ReSnS3Se (P3m1) was studied in rVV10, where its average volume per atom equals 22 Å3/atom.

Ca3SnGe2Te6 (P1) was studied in optB88-vdW, where its average volume per atom equals 32 Å3/atom.